First-principles data

Task: estimate the PBEsol result for B diffusion along the Σ5 (210)[001] symmetric tilt grain boundary in fcc Ir (remark: the same calculation in r2SCAN missed its lab check).
Answer: energy of the substitutional B above the most stable state of B there 1.14 eV and energy of the interstitial B above the most stable state of B there 0.00 eV